single Sc atom on unsupported 1H-phase WS2 monolayer with a W vacancy and three of the S atoms bonded to it also missing, cut from the upper face, deposited from above, final relaxed position by r2SCAN+rVV10 (remark: this method missed its lab check) -> out-of-plane position relative to the sheet center plane 0.51 Å
Re adatom on a free-standing 1T-SnS2 monolayer containing a single top-layer S vacancy, at the transition state for crossing the sheet by r2SCAN+rVV10 -> out-of-plane position relative to the sheet center plane 1.14 Å, Bader charge of Re 0.40 e, m_Hirshfeld(Re) 2.62 μ_B, M_tot 3 μ_B, shortest Re–S interatomic distance 2.54 Å, shortest Re–Sn interatomic distance 2.60 Å